At the r2SCAN level, a complex of added fluorine and a trivalent carbon center (back-bonded to three Si) near the interface in structural model 3 of SiO₂-covered polar-face 4H-SiC (0.9 Å into the 4H-SiC from interface 2, the C face, (000-1), of 4H-SiC against SiO2) (remark: one site in one model; the site was built around H, so may be tight; a lower structure may be missing; not checked against measurements) shows a F binding energy, interstitial reference 7.1 Å into the 4H-SiC (positive = bound), p-type limit with E_F at the 4H-SiC VBM of 3.96 eV, a fluorine binding energy (> 0 if bound) relative to the interstitial 7.1 Å within 4H-SiC, E_F at mid-gap of 4H-SiC of 3.76 eV and a binding energy (bound if positive) versus interstitial F at a depth of 7.1 Å in 4H-SiC, Fermi energy at the CBM of 4H-SiC of 1.26 eV.